Calculated properties

With r2SCAN, we obtain for a (11-20) slab of BaSrCu2Si2 [No. 164] (d_slab = 8.2 Å) an electronic density of states near the Fermi level (within about 0.2 eV) of 0.809 states/eV per atom. Calculations on a (100) slab of BaIr2GaSn [No. 129] (d_slab = 6.6 Å) with HSE06 yield an electronic density of states near the Fermi level (within about 0.2 eV) of 0.451 states/eV per atom. Calculations on the (110) surface of Ti3In [Fm-3m] (6.9 Å film) with HSE06 yield an electronic density of states near the Fermi level (within about 0.2 eV) of 0.478 states/eV per atom and a degree of spin polarisation around EF of -2.74 %. With LDA, we obtain for a 2D slab of SbSe2 [No. 164] (number of layers: 1) an electronic density of states near the Fermi level (within about 0.2 eV) of 0.662 states/eV per atom. Calculations on ScMnGe [No. 129] with LDA yield an electronic density of states near the Fermi level (within about 0.2 eV) of 0.820 states/eV per atom, a degree of spin polarisation around EF of -15.64 % and a highest spin moment of any atom of 1.949 μ_B. With HSE06, we obtain for a (001) slab of Nb2Sn [No. 139] (d_slab = 9.1 Å) an electronic density of states near the Fermi level (within about 0.2 eV) of 0.698 states/eV per atom. Calculations on a (10-10)-oriented film of V2W (approximately 11 Å thick, {211} in cubic notation) with HISS+SOC yield an electronic density of states near the Fermi level (within about 0.2 eV) of 0.626 states/eV per atom. Calculations on a sheet of Nb2Se3 [P3m1] (2 layers) with LDA yield an electronic density of states near the Fermi level (within about 0.2 eV) of 0.488 states/eV per atom. With LDA, we obtain for a (110)-oriented film of CV2 (thickness: approx. 7 Å) an electronic density of states near the Fermi level (within about 0.2 eV) of 0.957 states/eV per atom. Calculations on a (11-20) slab of YGa3Al2 [No. 164] (d_slab = 6.8 Å) with r²SCAN+SOC (remark: doubtful) yield an electronic density of states near the Fermi level (within about 0.2 eV) of 0.410 states/eV per atom. Calculations on In4GaTe5 [Immm] with HISS (remark: doubtful) yield an electronic density of states near the Fermi level (within about 0.2 eV) of 0.379 states/eV per atom. With r²SCAN+SOC, we obtain for SrAuZn2Sn [No. 107] an electronic density of states near the Fermi level (within about 0.2 eV) of 0.337 states/eV per atom.